Computed values

At the transition-state theory on rev-vdW-DF2//r²SCAN+rVV10 (no better than guessing on published processes) level, the initial uptake of tricarbonyl(cycloheptatriene)molybdenum after the inhibitor acetylacetone (enol) (100 Pa; a layer with a one-molecule gap in each cell wherever it stays) on bare Mo(110) versus amorphous SiO2 with 4.1 OH per nm² (precursor at 10 Pa) (remark: this method missed its lab check on sticking probabilities; first steps on ideal surfaces, not a film's selectivity; one patch of a glass that a learned potential made; the limits are for a further step that takes 1 s or no time; the slab has a lower form; this approach missed its lab check on selectivity; uptake on Mo(110) is rough; uptake on SiO2 may be too low) shows a lower bound on log10(r_uptake on Mo(110) / r_uptake on SiO2) at 150 °C of -5.4, a lower bound on log10(r_uptake on Mo(110) / r_uptake on SiO2) at 250 °C of -7.4, a lower bound on log10(r_uptake on Mo(110) / r_uptake on SiO2) at 350 °C of -8.6, an upper limit of the log10 uptake-rate ratio Mo(110)/SiO2 at 150 °C of 7.6, an upper limit of the log10 uptake-rate ratio Mo(110)/SiO2 at 250 °C of 9.3 and an upper limit of the log10 uptake-rate ratio Mo(110)/SiO2 at 350 °C of 9.7.